Within r²SCAN with HSE06 band edges, interstitial Zn in ZnAl2O4 spinel in Fd-3m (remark: further charges may be stable) is found to have a no. of unpaired electrons for defect charge +2 of 0.00 and a no. of unpaired electrons for defect charge +1 of 1.
The point defect Beᵢ in zinc beryllium selenide ZnBe₂Se₃ in Cc was studied in r²SCAN with HSE06 band edges (remark: further charges may be stable), where its no. of unpaired electrons for defect charge +2 equals 0.00, its no. of unpaired electrons for defect charge +1 equals 1, its no. of unpaired electrons for defect charge -1 equals 1 and its no. of unpaired electrons for defect charge -2 equals 0.00.
Within r²SCAN with HSE06 band edges, the point defect V_Si in ZnGa₂SiAs₄ in I-42m is found to have a no. of unpaired electrons for defect charge +2 of 0.00, a no. of unpaired electrons for defect charge 0 of 0.00, a no. of unpaired electrons for defect charge -2 of 2, a no. of unpaired electrons for defect charge -3 of 1 and a no. of unpaired electrons for defect charge -4 of 0.00.
Within r²SCAN with HSE06 band edges, the point defect V_Y in yttrium aluminum oxide Y₃AlO₆ in Cmc2₁ (site 8b at 0.19 0.39 0.04) is found to have a no. of unpaired electrons for defect charge +2 of 1, a no. of unpaired electrons for defect charge +1 of 0.00, a no. of unpaired electrons for defect charge 0 of 1, a no. of unpaired electrons for defect charge -1 of 0.00, a no. of unpaired electrons for defect charge -2 of 1 and a no. of unpaired electrons for defect charge -3 of 0.00.
The point defect Si_Al in Al₂GeSe in I-42d was studied in r²SCAN with HSE06 band edges (remark: further charges may be stable), where its no. of unpaired electrons for defect charge +1 equals 0.00 and its no. of unpaired electrons for defect charge 0 equals 1.
Within r²SCAN with HSE06 band edges, the point defect Ca_Li in Li₄Ca(BO₃)₂ in Pnnm (site 4g at 0.17 0.45 0) is found to have a no. of unpaired electrons for defect charge +1 of 0.00, a no. of unpaired electrons for defect charge 0 of 1 and a no. of unpaired electrons for defect charge -1 of 0.00.
Within r²SCAN with HSE06 band edges, interstitial H in Na3AgO2 in Ibam is found to have a no. of unpaired electrons for defect charge +1 of 0.00, a no. of unpaired electrons for defect charge 0 of 1 and a no. of unpaired electrons for defect charge -1 of 0.00.
The point defect V_S in strontium scandium gallium sulfide Sr₂ScGaS₅ in Cmc2₁ (site 4a at 0 0.29 0.02) was studied in r²SCAN with HSE06 band edges (remark: further charges may be stable), where its no. of unpaired electrons for defect charge +2 equals 0.00, its no. of unpaired electrons for defect charge +1 equals 1 and its no. of unpaired electrons for defect charge 0 equals 0.00.